1. reaction 6 AlH3(N(CH3)3)(g) + 1/2 [ScI3]2(g) → Al3Sc(s) + 3 AlI(g) + 6 N(CH3)3(g) + 9 H2(g): CCSD(T) with measured sublimation enthalpies and rev-vdW-DF2's formation energy of the solid change in enthalpy on reaction, ΔH, at 298 K 5.54 eV
2. reaction MoBr4(g) + 3 SiH4(g) → MoSi2(s) + SiBr4(g) + 6 H2(g): CCSD(T) with measured sublimation enthalpies and rev-vdW-DF2's formation energy of the solid change in enthalpy on reaction, ΔH, at 298 K -5.12 eV
3. reaction 2 Ni(PF3)4(g) + 3 Al(CH3)3(g) → Ni2Al3(s) + 8 PF3(g) + 9/2 C2H6(g): ωB97M-V with measured sublimation enthalpies and rev-vdW-DF2's formation energy of the solid (remark: this method missed its lab check) change in enthalpy on reaction, ΔH, at 298 K -2.94 eV
4. reaction 1/4 [CuCl]4(g) + SiH(CH3)3(g) → Cu(s) + SiCl(CH3)3(g) + 1/2 H2(g): ωB97M-V with measured sublimation enthalpies (remark: this method missed its lab check) change in enthalpy on reaction, ΔH, at 298 K -1.03 eV
5. the reaction Co(EtCp)2(g) + 5 CH3CH2OH(g) → Co(s) + 5 CH3CHO(g) + 7 C2H4(g): ωB97M-V with measured sublimation enthalpies (remark: this method missed its lab check) change in enthalpy on reaction, ΔH, at 298 K 5.23 eV
6. reaction Ru(dmpd)2(g) + 8 O3(g) → Ru(s) + 10 CO2(g) + 4 CO(g) + 11 H2(g), dmpd: 2,4-dimethylpentadienyl: ωB97M-V with measured sublimation enthalpies (remark: this method missed its lab check) change in enthalpy on reaction, ΔH, at 298 K -60.96 eV
7. reaction NiCp(NO)(g) + 4 SiHCl3(g) + 4 H2(g) → NiSi(s) + CpH(g) + 3 SiCl2(g) + 6 HCl(g) + NH3(g) + H2O(g): CCSD(T) with measured sublimation enthalpies and rev-vdW-DF2's formation energy of the solid change in enthalpy on reaction, ΔH, at 298 K 5.09 eV
8. reaction MoCp(CO)2(NO)(g) + 11/16 CH3CH2OH(g) → Mo(s) + 7/8 CpH(g) + 1/8 CH2CHCCH(g) + 11/16 CH3CHO(g) + 3/2 CO2(g) + 5/8 HCN(g) + 3/16 N2(g): ωB97M(2) with measured sublimation enthalpies (remark: the same calculation in ωB97M-V missed its lab check) change in enthalpy on reaction, ΔH, at 298 K -0.54 eV
9. reaction Ir(hfac)(CO)2(g) + 1/4 B2H6(g) → Ir(s) + 1/2 BH2OC(CF3)(CHC(CF3)(O))(g) + 1/2 Hhfac(g) + 2 CO(g), Hhfac: hexafluoroacetylacetone (enol), hfac: hexafluoroacetylacetonate: CCSD(T) with measured sublimation enthalpies change in enthalpy on reaction, ΔH, at 298 K 0.47 eV
10. the reaction 5 Ti(CH3)2Cp2(g) + 3/2 Si3H8(g) → Ti5Si3(s) + 10 CpH(g) + 5 C2H4(g) + 3 H2(g) + 3/2 SiH4(g): ωB97M-V with measured sublimation enthalpies and rev-vdW-DF2's formation energy of the solid (remark: this method missed its lab check) change in enthalpy on reaction, ΔH, at 298 K 4.35 eV
11. reaction Rh(EtCp)(CO)2(g) + 0.1786 CH3CH2OH(g) → Rh(s) + 5/7 cyclo[C(CHCH3)CHCHCHCH](g) + 2.179 CH2CO(g): ωB97M-V with measured sublimation enthalpies (remark: this method missed its lab check) change in enthalpy on reaction, ΔH, at 298 K 2.34 eV
12. the reaction Ti(CH3)2Cp2(g) + 6 SiH2I2(g) → TiSi2(s) + 6 C2H4(g) + 4 SiI2(g) + 4 HI(g): ωB97M-V with measured sublimation enthalpies and rev-vdW-DF2's formation energy of the solid (remark: this method missed its lab check) change in enthalpy on reaction, ΔH, at 298 K 8.43 eV
13. reaction Al(CH3CH(CH2)CH3)3(g) + Ru(C6H6)(chd)(g) → RuAl(s) + 2 C6H6(g) + 3 CH3C(CH2)CH3(g) + 5/2 H2(g), chd: 1,3-cyclohexadiene: CCSD(T) with measured sublimation enthalpies and rev-vdW-DF2's formation energy of the solid change in enthalpy on reaction, ΔH, at 298 K -0.19 eV
14. tungsten film growth reaction W(CO)₆(g) + 3 H₂O₂(g) → W(s) + 6 CO₂(g) + 3 H₂(g): ωB97M(2) with measured sublimation enthalpies (remark: the same calculation in ωB97M-V missed its lab check) change in enthalpy on reaction, ΔH, at 298 K -10.07 eV
15. the reaction RhH(PF3)4(g) + Al(N(CH3)2)3(g) → RhAl(s) + HN(CH3)2(g) + 4 PF3(g) + 2 CH3NCH2(g) + H2(g): CCSD(T) with measured sublimation enthalpies and rev-vdW-DF2's formation energy of the solid change in enthalpy on reaction, ΔH, at 298 K 2.83 eV
16. reaction NiCp(NO)(g) + 5/2 [AlH(CH3)2]2(g) → NiAl(s) + AlCp(g) + 3 Al(CH3)3(g) + HCHO(g) + 3 H2(g) + 1/2 N2(g): ωB97M-V with measured sublimation enthalpies and rev-vdW-DF2's formation energy of the solid (remark: this method missed its lab check) change in enthalpy on reaction, ΔH, at 298 K -1.53 eV